Computed values

At the r2SCAN with half a core hole level, an O atom (of a hydroxyl; neighbours Ga at 1.88 Å (which has 5 O), Zn at 1.96 Å (4 O); H at 1.002 Å; 1.0 Å from the defect) at interstitial H (charge +1; as a hydroxyl; nearest metals Zn at 2.3 Å, Ga at 2.3 Å, Zn at 2.8 Å, Ga at 2.9 Å and Ga at 3.0 Å) in amorphous InGaZnO_x (In/Ga/Zn molar ratio 1/3/2) (1 eV broadening, energy scale calibrated to ZnO's measured peak) (remark: such values missed their lab check; a learned potential made the glass; includes a lasting rearrangement of the glass) shows a rising-edge energy at 0.25 Mb in the O K-edge absorption spectrum of 534.33 eV, an E_centroid (O K-edge XAS, 528–548 eV) of 540.21 eV and an oxygen K-shell absorption peak energy Ep (only peak) of 540.6 eV.
According to r2SCAN with half a core hole, an O atom (neighbours Ga at 1.85 Å (which has 4 O), Ga at 1.85 Å (4 O), In at 2.26 Å (5 O); 2.37 Å from the defect) at an O vacancy (charge +2; the missing O was bonded to 2 Ga and 1 Zn; nearest metals Ga at 2.1 Å, Ga at 2.7 Å, Zn at 2.7 Å, Ga at 3.4 Å and Zn at 3.9 Å) in a-InGaZnO4 (cooling rate 270 K/ps) (1 eV broadening, energy scale calibrated to ZnO's measured peak) (remark: such values missed their lab check; a learned potential made the glass) has a rising-edge energy at 0.25 Mb in the O K-edge absorption spectrum of 532.53 eV, an E_centroid (O K-edge XAS, 528–548 eV) of 538.86 eV, a X-ray absorption peak energy Ep (O K edge, 1st of 3 peaks) of 535.0 eV, a photon energy of O K-edge absorption peak 2 of 3 of 538.9 eV and an O K-edge XANES peak position (peak 3 of 3) of 545.8 eV.
At the LAK with a full core hole on r2SCAN geometries level, an O atom (neighbours In at 2.03 Å (which has 5 O), In at 2.07 Å (6 O), In at 2.10 Å (6 O)) in amorphous In-Ga oxide (In:Ga = 2:1) (defect-free, quenched sample 4, 1 eV broadening, energy scale calibrated to ZnO's measured peak) (remark: such values missed their lab check; a learned potential made the glass) shows a rising-edge energy at 0.25 Mb in the O K-edge absorption spectrum of 531.38 eV, an E_centroid (O K-edge XAS, 528–548 eV) of 538.28 eV, a X-ray absorption peak energy Ep (O K edge, 1st of 3 peaks) of 532.7 eV, a photon energy of O K-edge absorption peak 2 of 3 of 539.3 eV and an O K-edge XANES peak position (peak 3 of 3) of 541.1 eV.
According to r2SCAN with a full core hole, an O atom (neighbours Ga at 1.85 Å (which has 4 O), Zn at 2.07 Å (5 O), In at 2.12 Å (4 O); 3.01 Å from the defect) at an O vacancy (charge 0; the missing O was bonded to 3 In and 1 Ga; nearest metals Ga at 1.7 Å, In at 1.9 Å, In at 2.4 Å, In at 2.9 Å and In at 3.5 Å) in amorphous InGaZnO_x (In/Ga/Zn molar ratio 10/1/1) (1 eV broadening, energy scale calibrated to ZnO's measured peak) (remark: such values missed their lab check; a learned potential made the glass) has a rising-edge energy at 0.25 Mb in the O K-edge absorption spectrum of 531.48 eV, an E_centroid (O K-edge XAS, 528–548 eV) of 538.46 eV, a X-ray absorption peak energy Ep (O K edge, 1st of 4 peaks) of 533.2 eV, a photon energy of O K-edge absorption peak 2 of 4 of 534.9 eV, an O K-edge XANES peak position (peak 3 of 4) of 537.1 eV and an oxygen K-edge absorption peak energy (4th of 4 peaks) of 544.9 eV.